r²SCAN+rVV10 run on SiO₂(101) surface in the α-cristobalite phase with a silanol number of 4.9 OH/nm² (single silanols), etch step (*O)Si(OH)3 + HCOOH(g) → *OH + Si(OCHO)(OH)3(g) (HCOOH breaking the last Si-O back bond; once the site has reacted with 2 H2O), 1.63 nm² cell finished: Si-O distance at the transition state (a bond that the reaction forms) = 1.82 Å, O-H distance at the transition state (a bond that the reaction forms) = 1.00 Å, scissile O–H bond length in the transition structure = 1.81 Å, scissile Si–O bond length in the transition structure = 1.94 Å
r²SCAN+rVV10 run on a-HfO₂ (6.7 OH/nm²), reaction C3H9Si* + H2O → C3H10OSi + H* at a full inhibitor layer of methoxytrimethylsilane (bound by SiMe3(OMe) + H* → SiC3H9* + CH4O; 2.5 per nm²), 1.19 nm² cell (remark: one patch of a glass that a learned potential made) finished: Si–O separation at the saddle point for the bond that forms = 2.01 Å, H–O separation at the saddle point for the bond that forms = 1.01 Å, dTS(O–H) of the bond cleaved in the reaction = 1.55 Å, dTS(Si–O) of the bond cleaved in the reaction = 1.82 Å, lower bound on the magnitude of the imaginary vibrational frequency at the transition state = 177 cm^-1
r²SCAN+rVV10 run on α-Al₂O₃(0001) with no adsorbates, reaction SiMe2(NMe2)2 → SiMe2(NMe2)* + NMe2* (dissociative adsorption), 1.37 nm² cell finished: R(Si-O) in the transition-state geometry, new bond = 2.21 Å, R(N-Al) in the transition-state geometry, new bond = 1.91 Å, d(Si–N) at the TS (bond cleaved) = 1.95 Å, lower bound on the imaginary vibrational wavenumber of the transition state = 163 cm^-1
r²SCAN+rVV10 run on (2×1)-reconstructed Si(100) surface with each dimer atom capped by a single H, etch step (*Si)2(*SiH)SiCl + H2O(g) → (*Si)2SiCl(OH) + *SiH2 (H2O breaking the Si-Si dimer bond), 1.18 nm² cell finished: Si-O distance at the transition state (a bond that the reaction forms) = 1.85 Å, Si-H distance at the transition state (a bond that the reaction forms) = 2.09 Å, scissile O–H bond length in the transition structure = 1.04 Å, TS bond distance of the Si–Si bond cleaved in the reaction = 3.12 Å, ν_imag(TS) (lower bound) = 305 cm^-1
r²SCAN+rVV10 run on Si0.5Ge0.5(100)-(2×1), with one H on each dimer atom, etch step (*Ge)(*GeH)(*Si)Si(OH) + H2O(g) + H2O(g) → (*Ge)(*GeH)Si(OH)2 + *SiH + H2O(g) (H2O breaking the Si-Si back bond, with a second H2O as the proton's relay), at the Si that starts bonded to O at 1.66, Si at 2.36, Ge at 2.41 and Ge at 2.47 Å, whose 2.36 Å bond breaks, 1.22 nm² cell (remark: one random arrangement of the alloy) finished: Si-O distance at the transition state (a bond that the reaction forms) = 1.71 Å, O-H distance at the transition state (a bond that the reaction forms) = 1.04 Å, Si-H distance at the transition state (a bond that the reaction forms) = 1.92 Å, O-H distance at the transition state (a bond that the reaction breaks, shorter of two) = 1.13 Å, O-H distance at the transition state (a bond that the reaction breaks, longer of two) = 1.44 Å, TS bond distance of the Si–Si bond cleaved in the reaction = 3.48 Å